DFT results

Within DFT-r2SCAN, Ta2O5 [C2/m] (-0.75% biaxial strain in the (010) plane) (remark: doubtful: it relaxed to a cell whose proportions differ from the given one's by over 8%) is found to have a harmonic average of the effective mass of holes over crystal directions of 1.266 m_e, a ΔE vs. the undeformed cell of 1.062 meV/atom and a mean in-plane stress σ∥ (positive = tensile) of -1.103 GPa.
Within rVV10, C6H6Se4 [P21] (remark: doubtful) is found to have a harmonic average of the effective mass of holes over crystal directions of 1.530 m_e.
LaTaN2O [Fmmm] (+1.5% uniaxial strain along [100]) was studied in DFT-r2SCAN (remark: doubtful), where its harmonic average of the effective mass of holes over crystal directions equals 2.399 m_e.
Within AM05, wurtzite ZnTe [P63mc] is found to have a harmonic average of the effective mass of holes over crystal directions of 0.221 m_e. As measured, ZnTe (phase not stated) has a hole mass of 0.6 m_e (directional geometric average mass).